First-principles data

mTASK gives CsGeSbBr₆ [P312] an electron band mass of 1.31 m₀.
r2SCAN gives CdZrZn [P4/nmm] a mean atomic volume of 19 Å³ per atom.
LDA gives CaC₄O₄ [I4₁/amd] a computed E_g of 3.8 eV.
r2SCAN gives Al₂CTe [P-4m2] a mean atomic volume of 19 Å³ per atom.
vdW-DF3-opt2 predicts that ordered PtS₀.₅SeTe₀.₅ [P3m1] has a mean atomic volume of 21 Å³ per atom.
PET-OMat-S (machine-learned potential) predicts that Na₂GeBr₂Cl₂ [Cmmm] (ε_[010] = +2%, uniaxial) has a mean atomic volume of 28 Å³ per atom.
HSE06 predicts that CsIF [I4/mmm] (on the lattice of CsBrF) has a mean nearest-neighbour (NN) spacing of 2.568 Å and an average of the 2 shortest interatomic distances from the I site of 2.582 Å.
r2SCAN predicts that Bi₂MgSrNa₂ [P-4m2] has an electron band mass of 0.08 m₀.